compound; space group; expt.; method; remark; magnetic moment [μB per atom]
Y2O3; R-3c; -; HSE06 hybrid DFT; -; 0.00
monoclinic Bi7Cu8P16TeSe48; #5; -; r2SCAN+D4; the magnetic order is undecided; 0.01
tetragonal AgZnSiO2(BO3); #82; -; DFT (PBEsol); -; 0.00
triclinic MoTe7S4O27F; #1; -; r2SCAN+rVV10; the magnetic order is undecided; 0.07
pseudobrookite-type Sc2TiO5; -; -; r2SCAN+rVV10; -; 0.00
rhombohedral La3CNCl2; #160; -; r2SCAN+rVV10; -; 0.00
SrRuO3; Pnma; saturation moment per atom = 0.32 μB; r2SCAN meta-GGA; -; 0.40
Ga23Sn6IrO48; Cm; -; r2SCANh; -; 0.00
monoclinic hafnium tritelluride; #11; -; optB86b-vdW; -; 0.00
manganese metasilicate clinopyroxene; -; -; r2SCAN+U; -; 0.00
monoclinic ordered Hf0.5Zr0.5Br4; #3; -; r2SCAN meta-GGA; -; 0.00
trigonal Mg6Zr2C; #164; -; r2SCAN meta-GGA; -; 0.00
monoclinic KBiNiTeO6; #7; -; r2SCANh; -; 0.00
rhombohedral boron nitride; -; -; r2SCAN+rVV10; -; 0.00
tetragonal CuZnPS4; #82; -; r2SCAN meta-GGA; -; 0.00
orthorhombic CdV2O5; #63; -; r2SCAN meta-GGA; -; 0.00
CuIn2AsSe2; I-4m2; -; r2SCAN+rVV10; -; 0.00
cubic Ac3S4; #220; -; r2SCAN meta-GGA; -; 0.00
triclinic KSbF5; #1; -; r2SCAN+rVV10; -; 0.00
orthorhombic TlBi2GaO6; #27; -; r2SCAN meta-GGA; -; 0.00
InTi2OTe2; P4/mmm; -; r2SCAN meta-GGA; -; 0.00
Ba10Sr6La4Cu5O10N10; Immm; -; DFT (PBEsol); -; 0.00
ZnPTeO5F; P21; -; r2SCAN+D4; -; 0.00
orthorhombic AgMg2GaSe4; #31; -; r2SCAN meta-GGA; -; 0.00
cubic Th2HgTe; #225; -; r2SCAN+rVV10; -; 0.00
RbCu2PaS4; C2/m; -; r2SCAN meta-GGA; -; 0.00
triclinic Zn2Sn3Ta2O13; #2; -; r2SCAN meta-GGA; -; 0.00
tetragonal Co2VF6; #136; -; r2SCAN+U; -; 0.00
rhombohedral Co5Ga4Te2; #166; -; r2SCAN meta-GGA; -; 0.00
Nb8Fe13Si3; P-3m1; -; r2SCAN meta-GGA; -; 0.00
monoclinic Mg2Sn2As3P; #5; -; r2SCAN+rVV10; -; 0.00
cubic Pt3CuBe4; #229; -; MS2; -; 0.00